Computed values

La4SnBi2Te (space group #119) by r2SCAN+rVV10 → N_5d(E_F) of La in states/(eV·La atom) 0.16, N_4f(E_F) of La in states/(eV·La atom) 0.032, N_5s(E_F) of Sn in states/(eV·Sn atom) 0.001, N_5p(E_F) of Sn in states/(eV·Sn atom) 0.31, N_6s(E_F) of Bi in states/(eV·Bi atom) 0.001, N_6p(E_F) of Bi in states/(eV·Bi atom) 0.076
BaCu6As2 (space group P4/mmm) by r2SCAN → N_5d(E_F) of Ba in states/(eV·Ba atom) 0.23, N_3d(E_F) of Cu in states/(eV·Cu atom) 0.15, N_4s(E_F) of As in states/(eV·As atom) 0.014, N_4p(E_F) of As in states/(eV·As atom) 0.53
LaIrSiH (space group #129) by r2SCAN → N_5d(E_F) of La in states/(eV·La atom) 0.78, N_4f(E_F) of La in states/(eV·La atom) 0.11, N_5d(E_F) of Ir in states/(eV·Ir atom) 0.26, N_3p(E_F) of Si in states/(eV·Si atom) 0.26, N_1s(E_F) of H in states/(eV·H atom) 0.024
YAl2Sn (space group P4/mmm) by r2SCAN → N_4d(E_F) of Y in states/(eV·Y atom) 0.52, N_3p(E_F) of Al in states/(eV·Al atom) 0.32, N_5s(E_F) of Sn in states/(eV·Sn atom) 0.11, N_5p(E_F) of Sn in states/(eV·Sn atom) 0.31
PdCuGe (space group #12) by r2SCAN → N_4d(E_F) of Pd in states/(eV·Pd atom) 0.17, N_3d(E_F) of Cu in states/(eV·Cu atom) 0.071, N_4s(E_F) of Ge in states/(eV·Ge atom) 0.065, N_4p(E_F) of Ge in states/(eV·Ge atom) 0.27
Cu5Au2 (space group #12) by r2SCAN → N_3d(E_F) of Cu in states/(eV·Cu atom) 0.099, N_5d(E_F) of Au in states/(eV·Au atom) 0.077
MgGa3 (space group #139) by r2SCAN → N_4s(E_F) of Ga in states/(eV·Ga atom) 0.11, N_4p(E_F) of Ga in states/(eV·Ga atom) 0.28
YScInGa (space group F-43m) by r2SCAN → N_4d(E_F) of Y in states/(eV·Y atom) 0.56, N_3d(E_F) of Sc in states/(eV·Sc atom) 0.78, N_5s(E_F) of In in states/(eV·In atom) 0.040, N_5p(E_F) of In in states/(eV·In atom) 0.19, N_4s(E_F) of Ga in states/(eV·Ga atom) 0.071, N_4p(E_F) of Ga in states/(eV·Ga atom) 0.16
Zr2TiInC (space group #123) by r2SCAN → N_4d(E_F) of Zr in states/(eV·Zr atom) 0.60, N_3d(E_F) of Ti in states/(eV·Ti atom) 0.86, N_5s(E_F) of In in states/(eV·In atom) 0.004, N_5p(E_F) of In in states/(eV·In atom) 0.054, N_2p(E_F) of C in states/(eV·C atom) 0.050
AuZn2Sn4 (space group #166) by r2SCAN → N_5d(E_F) of Au in states/(eV·Au atom) 0.067, N_3d(E_F) of Zn in states/(eV·Zn atom) 0.009, N_5s(E_F) of Sn in states/(eV·Sn atom) 0.059, N_5p(E_F) of Sn in states/(eV·Sn atom) 0.33
BaPtIn5 (space group P4/mmm) by r2SCAN → N_5d(E_F) of Ba in states/(eV·Ba atom) 0.38, N_5d(E_F) of Pt in states/(eV·Pt atom) 0.18, N_5s(E_F) of In in states/(eV·In atom) 0.068, N_5p(E_F) of In in states/(eV·In atom) 0.29
Co2Cu (space group #164) by r2SCAN → N_3d(E_F) of Co in states/(eV·Co atom) 0.53, N_3d(E_F) of Cu in states/(eV·Cu atom) 0.13
C14 ZrOs2 by r2SCAN → N_4d(E_F) of Zr in states/(eV·Zr atom) 0.66, N_5d(E_F) of Os in states/(eV·Os atom) 0.77
CaGa2Al4 (space group #136) by r2SCAN → N_3d(E_F) of Ca in states/(eV·Ca atom) 0.16, N_4s(E_F) of Ga in states/(eV·Ga atom) 0.038, N_4p(E_F) of Ga in states/(eV·Ga atom) 0.17, N_3p(E_F) of Al in states/(eV·Al atom) 0.15
Sc2Pd4In3 (space group #164) by r2SCAN → N_3d(E_F) of Sc in states/(eV·Sc atom) 0.66, N_4d(E_F) of Pd in states/(eV·Pd atom) 0.20, N_5s(E_F) of In in states/(eV·In atom) 0.036, N_5p(E_F) of In in states/(eV·In atom) 0.39
Sc2PtS (space group #63) by r2SCAN → N_3d(E_F) of Sc in states/(eV·Sc atom) 0.69, N_5d(E_F) of Pt in states/(eV·Pt atom) 0.15, N_3p(E_F) of S in states/(eV·S atom) 0.052
V6SiC4 (space group #63) by r2SCAN → N_3d(E_F) of V in states/(eV·V atom) 0.84, N_3p(E_F) of Si in states/(eV·Si atom) 0.10, N_2p(E_F) of C in states/(eV·C atom) 0.085
Ti5Ru3 (space group #123) by r2SCAN → N_3d(E_F) of Ti in states/(eV·Ti atom) 0.69, N_4d(E_F) of Ru in states/(eV·Ru atom) 0.21
Ca2IrO4 (space group I41/acd) by r2SCAN → N_3d(E_F) of Ca in states/(eV·Ca atom) 0.030, N_5d(E_F) of Ir in states/(eV·Ir atom) 1.32, N_2p(E_F) of O in states/(eV·O atom) 0.19
Ca5Pd2Bi (space group #140) by r2SCAN → N_3d(E_F) of Ca in states/(eV·Ca atom) 0.38, N_4d(E_F) of Pd in states/(eV·Pd atom) 0.097, N_6s(E_F) of Bi in states/(eV·Bi atom) 0.015, N_6p(E_F) of Bi in states/(eV·Bi atom) 0.40
Hf2Ru5B2Sb (space group P4/mbm) by r2SCAN → N_5d(E_F) of Hf in states/(eV·Hf atom) 0.28, N_4d(E_F) of Ru in states/(eV·Ru atom) 0.33, N_2p(E_F) of B in states/(eV·B atom) 0.096, N_5s(E_F) of Sb in states/(eV·Sb atom) 0.007, N_5p(E_F) of Sb in states/(eV·Sb atom) 0.069
V4Ge2CN (space group #164) by r2SCAN → N_3d(E_F) of V in states/(eV·V atom) 1.02, N_4s(E_F) of Ge in states/(eV·Ge atom) 0.028, N_4p(E_F) of Ge in states/(eV·Ge atom) 0.19, N_2p(E_F) of C in states/(eV·C atom) 0.070, N_2p(E_F) of N in states/(eV·N atom) 0.11
Ru5AuGa6 (space group #71) by r2SCAN → N_4d(E_F) of Ru in states/(eV·Ru atom) 0.48, N_5d(E_F) of Au in states/(eV·Au atom) 0.087, N_4s(E_F) of Ga in states/(eV·Ga atom) 0.018, N_4p(E_F) of Ga in states/(eV·Ga atom) 0.092
CaLaCuGe3 (space group Fmmm) by r2SCAN → N_3d(E_F) of Ca in states/(eV·Ca atom) 0.45, N_5d(E_F) of La in states/(eV·La atom) 0.83, N_4f(E_F) of La in states/(eV·La atom) 0.093, N_3d(E_F) of Cu in states/(eV·Cu atom) 0.084, N_4s(E_F) of Ge in states/(eV·Ge atom) 0.019, N_4p(E_F) of Ge in states/(eV·Ge atom) 0.22